Q: What does DFT-r2SCAN give for HfTi2MnCo8 [R3m]?
A: The electrons per atom (filled shells, Co 3d) is 7.8 and the band centre from the Fermi level (filled shells, Co 3d) is -2.73 eV.

Task: estimate the DFT-r2SCAN result for Sr3Pd6PtB2 [R-3m].
Answer: electrons per atom (filled shells, Pd 4d) 9.3, band centre from the Fermi level (filled shells, Pd 4d) -3.54 eV, electrons per atom (filled shells, Pt 5d) 9.3, band centre from the Fermi level (filled shells, Pt 5d) -2.64 eV, electrons per atom (filled shells, B 2p) 2.4 and band centre from the Fermi level (filled shells, B 2p) -4.43 eV

Q: What does r²SCAN+rVV10 give for Cs2TlLaBr6 [P21/c]?
A: The electrons per atom (filled shells, La 4f) is 0.2, the band centre from the valence band top (filled shells, La 4f) is -1.12 eV, the electrons per atom (filled shells, Br 4p) is 5.5 and the band centre from the valence band top (filled shells, Br 4p) is -1.43 eV.

Task: estimate the DFT-r2SCAN result for Y2Rh2Ga [Immm].
Answer: electrons per atom (filled shells, Y 4d) 1.9, band centre from the Fermi level (filled shells, Y 4d) -2.44 eV, electrons per atom (filled shells, Rh 4d) 8.4, band centre from the Fermi level (filled shells, Rh 4d) -2.57 eV, electrons per atom (filled shells, Ga 4s) 1.2 and band centre from the Fermi level (filled shells, Ga 4s) -7.07 eV

Q: What does DFT-r2SCAN give for monoclinic Na$_5$InS$_4$ [P2$_1$/m]?
A: The electrons per atom (filled shells, In 5s) is 0.9, the band centre from the valence band top (filled shells, In 5s) is -5.64 eV, the electrons per atom (filled shells, In 5p) is 1.6, the electrons per atom (filled shells, S 3p) is 5.1 and the band centre from the valence band top (filled shells, S 3p) is -1.13 eV.

Task: estimate the r²SCAN+rVV10 result for trigonal Hg$_3$GeTe$_2$F$_6$ [P-3m1].
Answer: electrons per atom (filled shells, Te 5s) 1.9, band centre from the valence band top (filled shells, Te 5s) -10.24 eV, electrons per atom (filled shells, Te 5p) 4.3, band centre from the valence band top (filled shells, Te 5p) -1.56 eV, electrons per atom (filled shells, F 2p) 5.7 and band centre from the valence band top (filled shells, F 2p) -2.48 eV

Task: estimate the DFT-r2SCAN result for tetragonal Zr$_2$Pt$_9$Sn [P4/mmm].
Answer: electrons per atom (filled shells, Zr 4d) 2.9, band centre from the Fermi level (filled shells, Zr 4d) -3.99 eV, electrons per atom (filled shells, Pt 5d) 9.0, band centre from the Fermi level (filled shells, Pt 5d) -3.69 eV, electrons per atom (filled shells, Sn 5s) 1.4 and band centre from the Fermi level (filled shells, Sn 5s) -8.36 eV

Task: estimate the DFT-r2SCAN result for orthorhombic Mg$_5$Sn$_2$ [Cmcm].
Answer: electrons per atom (filled shells, Sn 5s) 1.8, band centre from the Fermi level (filled shells, Sn 5s) -7.43 eV, electrons per atom (filled shells, Sn 5p) 4.2 and band centre from the Fermi level (filled shells, Sn 5p) -2.34 eV